Computed values

film of cubic AlAs(111)B on rhombohedral InSe(0001), lattice match 2 by r2SCAN+rVV10 with HSE06 band edges → hole barrier from AlAs into InSe 0.851 eV, electron barrier from InSe into AlAs 1.71 eV